Calculated properties

pristine C54-TiSi2(001), reaction MoCl5 → MoCl3* + Cl* + Cl* (in which further bonds part too), cell footprint 1.57 nm² | RPBE//r2SCAN+rVV10 (remark: not checked against measurements; other bonds change too; the slab has a lower form) | reaction energy from the separated reactants to the adsorbed products: -5.79 eV